Simulation summary

| compound | system | method | remark | thermochemical threshold at 0 K [eV] |
|---|---|---|---|---|
| gas-phase dissociative ionization e⁻ + LaCl2(NHtBu) → LaCl(NHtBu)⁺ + Cl + 2 e⁻ | - | PBE0-D3(BJ)//ωB97X-D3(BJ) | not checked against measurements | 10.34 |
| gas-phase dissociative electron attachment e⁻ + Hf(OMe)4(PMe3) → Hf(OMe)3(PMe3) + OCH3⁻ | - | r²SCAN-D4//ωB97X-D3(BJ) | not checked against measurements | 3.38 |
| the gas-phase ion-pair formation e⁻ + Mo(CO)5(NMe3) → Mo(CO)4(NMe3)⁻ + CO⁺ + e⁻ | - | ωB97M-V//ωB97X-D3(BJ) | not checked against measurements | 14.66 |
| gas-phase dissociative ionization e⁻ + SbMe2(NHtBu) → SbMe2⁺ + NHtBu + 2 e⁻ | - | ωB97M-V//ωB97X-D3(BJ) | not checked against measurements | 10.02 |
| the gas-phase dissociative ionization e⁻ + HfCl3(NSi2H6) → HfCl2(NSi2H6) + Cl⁺ + 2 e⁻ | - | CCSD(T)//ωB97X-D3(BJ) | not checked against measurements | 18.17 |
| gas-phase dissociative ionization e⁻ + Ru(vtms)(CO)4 → Ru(vtms)(CO)3⁺ + CO + 2 e⁻ | vtms: vinyltrimethylsilane | B2GP-PLYP-D3(BJ)//ωB97X-D3(BJ) | not checked against measurements | 8.65 |
| gas-phase dissociative electron attachment e⁻ + AlCl2(dmae) → AlCl2⁻ + dmae | dmae: 2-dimethylaminoethoxo | CCSD(T)//ωB97X-D3(BJ) | not checked against measurements | 3.96 |
| gas-phase dissociative ionization e⁻ + MgCp(NHtBu) → MgCp⁺ + NHtBu + 2 e⁻ | - | ωB97M-V//ωB97X-D3(BJ) | not checked against measurements | 9.83 |